Computed values

Ba3HfTa4O15 (barium hafnium tantalum oxide) (P4/mbm) was studied in r2SCAN+rVV10, averaged at 300 K, where its direction-averaged hole mass equals 0.65 m_e.
ScInS3 (scandium indium sulfide) (Cmc21) was studied in r2SCAN, averaged at 300 K, over all directions, where its direction-averaged hole mass equals 0.89 m_e.